r²SCAN gives tetragonal RuOCl2F (P42/mnm) a maximum local magnetic moment of 1.12 Bohr magnetons, a saturation magnetization of 0.00 T and an energy change from FM to the most stable non-FM ordering of -224 meV per magnetic atom.

r²SCAN predicts that Li5CuS3 (Imm2) has a crystallographic density D_x of 2.41 g/cc, a decomposition energy ΔE_d (compound minus competing phases) of 13 meV per atom and a cohesive energy per atom of 3.57 eV per atom.

r2SCAN+rVV10 predicts that monoclinic SnRb2I6 (P21/c) has a crystallographic density D_x of 4.64 g/cc, a decomposition energy ΔE_d (compound minus competing phases) of -32 meV per atom and a cohesive energy per atom of 2.56 eV per atom.

r2SCAN+rVV10 predicts that graphite monofluoride (CF) has a formation energy of -0.96 eV per atom.

HSE06 predicts that orthorhombic GaNaBr2Cl2 (Cmcm) has a calculated direct gap E_g^dir of 4.38 eV.

r2SCAN+rVV10 predicts that orthorhombic Ni3Cs2Se4 (Fmmm) has a formation energy of -0.78 eV per atom.

r²SCAN predicts that orthorhombic V3AsN (Cmcm) has a crystallographic density D_x of 6.62 g/cc, a cohesive energy per atom of 5.19 eV per atom and a Fermi-level density of states of 0.599 per eV per atom.

r2SCAN+U predicts that V2MoO6 (P21/c) has a crystallographic density D_x of 5.20 g/cc and a decomposition energy ΔE_d (compound minus competing phases) of 0 meV per atom.